{"formula": "Ti at the (11-21)[1-100] symmetric tilt grain boundary in hcp Ru", "case": "most stable site, one solute atom per 0.84 nm²", "xc": "r2SCAN", "distance from the Ti solute to the nearest Ru atom [angstrom]": 2.55, "net atomic charge of the Ti solute (Bader) [e]": 1.45, "Voronoi cell volume of the Ti solute [Å³]": 14.0}
{"formula": "Ti→Ru substitution (Ti in place of Ru) at the Σ3 (112)[1-10] symmetric tilt GB in CsCl-structure RuAl", "case": "ground-state solute position, one solute per 0.87 nm² of boundary", "xc": "r2SCAN", "remark": "the host has moments that may be an artifact", "distance from the Ti solute to the nearest Ru atom [angstrom]": 2.34, "distance from the Ti solute to the nearest Al atom [angstrom]": 2.62, "net atomic charge of the Ti solute (Bader) [e]": 1.26, "Voronoi cell volume of the Ti solute [Å³]": 14.5}